First-principles data

According to vdW-DF2, NiPb2N2 [I4/mmm, tetragonal] (pressurized to 12 GPa) has a volume of 17.1 Å3/atom. At the GGA-PBEsol level, GaScO3 [R32, rhombohedral] shows a volume of 10.7 Å3/atom.